DFT results

Crystal, Theory, Remark, Specific heat capacity in the harmonic approximation at 500 K [J/g·K], Specific heat capacity in the harmonic approximation at 600 K [J/g·K]
amorphous Sb37Ge31Se32, r2SCAN+rVV10, a learned potential made the glass, 0.265, 0.266